## Hf2ZrNbN4 (P2/m)
r2SCAN results
remark: metallic, and in good metals electrons carry most of the heat
Pugh's ratio B/G: 1.72
speed of longitudinal sound waves: 6.78 km/s
S-wave velocity V_S: 3.88 km/s
mean sound velocity v_m: 4.31 km/s
θ_D: 569 K
κ_min: 1.6 W/m·K

## Ag1 Ga1 Se4 Zn2 (I-42m)
r2SCAN results
elastic constant C11: 83.3 GPa
elastic constant C12: 51.6 GPa
elastic constant C13: 52.0 GPa
elastic constant C33: 79.2 GPa
elastic constant C44: 32.3 GPa
elastic constant C66: 33.5 GPa

## H5 Os1 Sc1 (Cmcm)
r2SCAN results
distance between the nearest osmium and hydrogen atoms: 1.68 angstrom
distance between the nearest scandium and hydrogen atoms: 2.14 angstrom

## C20H20CoN6O10 (P-1)
r²SCAN+rVV10 results
average volume per atom: 9 Å³ per atom

## Ga1 Mg1 Sn4 (P21/c)
r2SCAN results
average Mg Bader charge: 1.49 e
average Ga Bader charge: -0.20 e
average Sn Bader charge: -0.32 e

## Ga1 I4 K2 Rb1 (P2/m)
r²SCAN+rVV10 shifted to the HSE06 gap results
absorption threshold for vertical transitions at α = 1 μm⁻¹: 4.01 eV
computed absorption onset relative to the band gap: 0.10 eV
absorption threshold for vertical transitions at α = 10 μm⁻¹: 4.37 eV
coefficient of direct absorption for 589 nm light: 0.00 per μm
ideal solar conversion efficiency of a 0.5 micron thick PV cell without phonon-assisted absorption: 0.0 %

## Cl2 Cr2 S1 Se1 (Pmm2)
r²SCAN+rVV10 shifted to the HSE06 gap results
refractive index n_a at 589 nm: 2.89
refractive index at 589 nm for light polarized along b: 2.41
refractive index along the c axis at 589 nm: 2.60

## Ta3 W2 (I4/mmm)
r2SCAN results
unscreened plasma frequency: 6.99 eV
RMS Fermi velocity: 6.09 ×10⁵ m/s
ρλ: 6.62 ×10⁻¹⁶ Ω m²
ħω_p,min: 5.79 eV
maximum Drude plasma frequency: 7.51 eV
ρλ along the most favorable axis: 5.70 ×10⁻¹⁶ Ω m²

## C4 P1 Ti6 (Cmcm)
r2SCAN results
ε″ (interband, 0.5 eV): 51
ε″ (interband, 0.75 eV): 39
ε″ (interband, 1 eV): 31
ε″ (interband, 1.25 eV): 24
ε″ (interband, 1.5 eV): 19
ε″ (interband, 2 eV): 18

## Mo1 Ni1 Ru1 W1 (Pmmm)
r2SCAN results
DOS(E_F): 0.61 per eV per atom

## In1 La2 Se1 (Cmcm)
r²SCAN+rVV10 results
La 5d PDOS at E_F (states/eV/La atom): 0.80
La 4f PDOS at E_F (states/eV/La atom): 0.10
In 5s PDOS at E_F (states/eV/In atom): 0.014
In 5p PDOS at E_F (states/eV/In atom): 0.46
Se 4p PDOS at E_F (states/eV/Se atom): 0.039

## Ba3 Ir1 Pt1 (R-3m)
r²SCAN+rVV10 results
unscreened plasma frequency: 2.28 eV
RMS Fermi velocity: 3.92 ×10⁵ m/s
ρλ: 39.7 ×10⁻¹⁶ Ω m²
ħω_p,min: 0.95 eV
maximum Drude plasma frequency: 2.71 eV
ρλ along the most favorable axis: 28.3 ×10⁻¹⁶ Ω m²